{"formula": "NiHfO3", "sg": "R3c, No. 161", "xc": "PBEsol", "V/N [Å³/atom]": 11}
{"formula": "ZrTi3O8", "sg": "C222, No. 21", "case": "-3% strain applied along the [001] axis", "xc": "PET-OMat-S (machine-learned potential)", "V/N [Å³/atom]": 12}